First-principles data

r2SCAN meta-GGA predicts that NbPt3 (Pm-3m, no. 221) ((001) in-plane biaxial strain of +1%, no out-of-plane cell relaxation) has an electronic DOS in a window of about ±0.2 eV centered on the Fermi energy of 1.315 states/eV per atom, an average Fermi velocity of 2.480 10⁵ m/s, an energy relative to the unstrained structure of 5.615 meV/atom and a mean in-plane stress (negative in compression) of 5.485 GPa.